DFT results

crystal, space group, functional, calculated bandgap energy [eV]
VMnO4, Cmcm, r²SCAN+U+rVV10, 1.2